DFT results

Within PET-MAD-S 1.6 (machine-learned potential), TiTaNb4N6 (P-6m2) is found to have a C44 of 173.1 GPa, a VRH Poisson's ratio of 0.197, a longitudinal acoustic velocity (polycrystalline average) of 7.392 km/s, a polycrystalline transverse sound velocity of 4.540 km/s and a θD from the mean sound velocity of 681.6 K.
Pt3SeS5 (P3m1) was studied in rVV10, where its C44 equals 26.98 GPa and its VRH Poisson's ratio equals 0.231.
Ga5P2AsSb2 (I-4m2) was studied in PET-MAD-S 1.6 (machine-learned potential), where its C44 equals 49.53 GPa, its VRH Poisson's ratio equals 0.242, its empirically predicted hardness HV equals 5.836 GPa, its longitudinal acoustic velocity (polycrystalline average) equals 4.744 km/s, its polycrystalline transverse sound velocity equals 2.769 km/s and its θD from the mean sound velocity equals 316.9 K.
Within PET-MAD-S 1.6 (machine-learned potential), BAl2PAs2 (I-4m2) is found to have a C44 of 72.01 GPa, a VRH Poisson's ratio of 0.224, an empirically predicted hardness HV of 8.733 GPa, a longitudinal acoustic velocity (polycrystalline average) of 6.742 km/s, a polycrystalline transverse sound velocity of 4.021 km/s and a θD from the mean sound velocity of 496.6 K.